W on Hf's site near the interface of amorphous HfO2 on monolayer WS2, 2.3 Å into the amorphous HfO2 from interface 1, at a site bonded to 6 O | HISS (remark: one site in one model; one charge is only metastable; not converged with the cell's size; the same calculation in HSE06 missed its lab check) | +2/+1 transition energy above the valence-band top of single-layer WS2 2.33 eV